DFT results

With r²SCAN, we obtain for Sr3Pt2In3 [C2/m] an elastic stiffness constant C46 of -1.3 GPa.
With r2SCAN+U, we obtain for MoScF6 [Fm-3m] an elastic stiffness constant C11 of 266 GPa, an elastic stiffness constant C12 of 18.1 GPa and an elastic stiffness constant C44 of 13.4 GPa.
With r2SCAN+rVV10, we obtain for Sn2P2Se6 [Pc] an elastic stiffness constant C11 of 45.7 GPa, an elastic stiffness constant C12 of 16.5 GPa, an elastic stiffness constant C13 of 12.3 GPa, an elastic stiffness constant C22 of 35.5 GPa, an elastic stiffness constant C23 of 16.5 GPa and an elastic stiffness constant C33 of 28.9 GPa.
With r2SCAN+rVV10, we obtain for C4H12F6N10Si [P-1] an elastic stiffness constant C44 of 19.6 GPa, an elastic stiffness constant C55 of 17.3 GPa, an elastic stiffness constant C66 of 14.5 GPa, an elastic stiffness constant C14 of 16.6 GPa, an elastic stiffness constant C15 of -8.0 GPa and an elastic stiffness constant C16 of -5.2 GPa.
Calculations on ZnAu4Ca2Si3 [P-4m2] with r²SCAN yield an elastic stiffness constant C11 of 154 GPa, an elastic stiffness constant C12 of 51.3 GPa, an elastic stiffness constant C13 of 87.3 GPa, an elastic stiffness constant C33 of 147 GPa, an elastic stiffness constant C44 of 31.3 GPa and an elastic stiffness constant C66 of 22.6 GPa.
With r2SCAN+rVV10, we obtain for C6H6N4S4 [C2/c] an elastic stiffness constant C11 of 27.5 GPa, an elastic stiffness constant C12 of 7.8 GPa, an elastic stiffness constant C13 of 6.3 GPa, an elastic stiffness constant C22 of 16.5 GPa, an elastic stiffness constant C23 of 8.8 GPa and an elastic stiffness constant C33 of 21.8 GPa.
With r²SCAN, we obtain for Zn3Ni2Y2 [C2/m] an elastic stiffness constant C11 of 123 GPa, an elastic stiffness constant C12 of 77.2 GPa, an elastic stiffness constant C13 of 63.0 GPa, an elastic stiffness constant C22 of 150 GPa, an elastic stiffness constant C23 of 86.3 GPa and an elastic stiffness constant C33 of 141 GPa.
Calculations on ZrYSr2O6 [P2_1/c] with r²SCAN yield an elastic stiffness constant C46 of 3.9 GPa.
With r²SCAN, we obtain for NiYLa [P2_1/m] an elastic stiffness constant C46 of -8.3 GPa.
With r²SCAN, we obtain for Ti4K2O9 [C2/m] an elastic stiffness constant C11 of 74.3 GPa, an elastic stiffness constant C12 of 48.0 GPa, an elastic stiffness constant C13 of 54.2 GPa, an elastic stiffness constant C22 of 223 GPa, an elastic stiffness constant C23 of 64.2 GPa and an elastic stiffness constant C33 of 154 GPa.
Calculations on InAgCa4N2 [Amm2] with r²SCAN yield an elastic stiffness constant C44 of 26.0 GPa, an elastic stiffness constant C55 of 13.7 GPa and an elastic stiffness constant C66 of 29.6 GPa.
Calculations on Fe6VSi5 [Immm] with r²SCAN yield an elastic stiffness constant C44 of 149 GPa, an elastic stiffness constant C55 of 146 GPa and an elastic stiffness constant C66 of 150 GPa.
With r2SCAN+U, we obtain for V2MgO4 [P1] an elastic stiffness constant C44 of 64.1 GPa, an elastic stiffness constant C55 of 60.9 GPa, an elastic stiffness constant C66 of 73.5 GPa, an elastic stiffness constant C14 of 19.1 GPa, an elastic stiffness constant C15 of -0.3 GPa and an elastic stiffness constant C16 of 1.3 GPa.
Calculations on CaMgAu2Ga2 [P-3m1] with r²SCAN yield an elastic stiffness constant C11 of 160 GPa, an elastic stiffness constant C12 of 83.6 GPa, an elastic stiffness constant C13 of 34.9 GPa, an elastic stiffness constant C33 of 84.5 GPa, an elastic stiffness constant C44 of 24.9 GPa and an elastic stiffness constant C14 of 4.7 GPa.
Calculations on TiSbTe4 [C2/m] with r2SCAN+rVV10 yield an elastic stiffness constant C46 of -5.1 GPa.
With r²SCAN, we obtain for lomonosovite (Na5Ti2Si2O13P) an elastic stiffness constant C45 of -0.8 GPa, an elastic stiffness constant C46 of -1.0 GPa and an elastic stiffness constant C56 of 2.4 GPa.